Computed values

We ran PBEsol on HSE06 geometries on Nb incorporated on the Hf sublattice paired with a H interstitial in monoclinic hafnium(IV) oxide (P2₁/c) (charge +1, spin 1/2, about C1 symmetry, nucleus: Nb with 7 O at 2.05 to 2.20 Å and 1 H at 2.33 Å, part of the defect and with the most spin) (remark: not checked against measurements) and found that its CQ(⁹³Nb) is -72.6 MHz.